DFT results

We ran r2SCAN on Ni12Pt3Al (space group P4/mmm) and found that its bandgap calculated with spin–orbit coupling (SOC) is 0.00 eV.

When tetragonal CuCo2Sc2 (space group P4/mbm) is calculated with r2SCAN, the distance between nearest cobalt atoms is 2.35 Å, the Sc–Co nearest-neighbor distance is 2.56 Å and the Co–Cu nearest-neighbor distance is 2.61 Å.

When monoclinic Mg8Ce5Ge8 (space group C2/m) is calculated with r2SCAN, the V/N is 23.7 Å^3/atom.

When orthorhombic Co2VB4 (space group Immm) is calculated with r2SCAN, the mean Bader basin volume V_Bader of V is 7.7 Å^3, the mean Bader basin volume V_Bader of Co is 9.0 Å^3 and the mean Bader basin volume V_Bader of B is 7.0 Å^3.

We ran r2SCAN on C15 Co2Ta and found that its imaginary part of the dielectric constant due to interband transitions at 3 eV is 20 and its imaginary part of the dielectric constant due to interband transitions at 5 eV is 9.7.

We ran r2SCAN on orthorhombic AlMo5V6 (space group Immm) and found that its ρ × λ (worst axis) is 12.7 ×10⁻¹⁶ Ω m².

When monoclinic AgRbHCl3 (space group C2/m) is calculated with r2SCAN+rVV10, the average Bader charge of Rb is 0.87 e, the average Bader charge of Ag is 0.47 e, the average Bader charge of H is 0.39 e and the average Bader charge of Cl is -0.58 e.

When tetragonal Ga2Ni4Ca (space group P42/mnm) is calculated with r2SCAN, the Ni 3d electron count per atom (filled states) is 8.9, the band center ε_3d − EF of occupied Ni states is -1.81 eV, the Ga 4s electron count per atom (filled states) is 1.4, the band center ε_4s − EF of occupied Ga states is -6.97 eV, the Ga 4p electron count per atom (filled states) is 2.6 and the band center ε_4p − EF of occupied Ga states is -3.06 eV.

When tetragonal RuWTa4 (space group P4/mmm) is calculated with r2SCAN, the C11 is 378 GPa, the C12 is 198 GPa, the C13 is 173 GPa, the C33 is 364 GPa, the C44 is 92.0 GPa and the C66 is 86.1 GPa.

When tetragonal Mg4LaCa5 (space group P4/mmm) is calculated with r2SCAN, the V/N is 33.4 Å^3/atom.

We ran r2SCAN on trigonal Sn2NbSc3C2 (space group P3m1) and found that its Nb–C nearest-neighbor distance is 2.23 Å, its Sc–C nearest-neighbor distance is 2.26 Å, its Nb–Sn nearest-neighbor distance is 2.99 Å and its Sc–Sn nearest-neighbor distance is 3.12 Å.

We ran r2SCAN on tetragonal Sn4Ni8MgSr (space group I422) and found that its λ_dip (reflectance) is 440 nm and its reflectivity at the dip is 37 %.

We ran r2SCAN on cubic Cu6Ag6Sb4SeS12 (space group I-43m) and found that its orbital-resolved DOS at EF for Ag 4d (eV⁻¹ per Ag atom) is 0.081, its orbital-resolved DOS at EF for Cu 3d (eV⁻¹ per Cu atom) is 0.99, its orbital-resolved DOS at EF for Sb 5s (eV⁻¹ per Sb atom) is 0.011, its orbital-resolved DOS at EF for Sb 5p (eV⁻¹ per Sb atom) is 0.094, its orbital-resolved DOS at EF for Se 4p (eV⁻¹ per Se atom) is 0.22 and its orbital-resolved DOS at EF for S 3p (eV⁻¹ per S atom) is 0.54.

We ran r2SCAN on tetragonal Pt3NiSr2Ge4 (space group P-4m2) and found that its imaginary part of the dielectric constant due to interband transitions at 0.5 eV is 53, its imaginary part of the dielectric constant due to interband transitions at 0.75 eV is 53, its imaginary part of the dielectric constant due to interband transitions at 1 eV is 39, its imaginary part of the dielectric constant due to interband transitions at 1.25 eV is 24, its imaginary part of the dielectric constant due to interband transitions at 1.5 eV is 23 and its imaginary part of the dielectric constant due to interband transitions at 2 eV is 11.

We ran r2SCAN on monoclinic Zn2Au8Mn (space group C2/m) and found that its μ_Mn is 4.32 μ_B.

We ran r2SCAN+rVV10 on orthorhombic NaRb2I3 (space group Immm) and found that its formation energy from the elements is -1.60 eV/atom.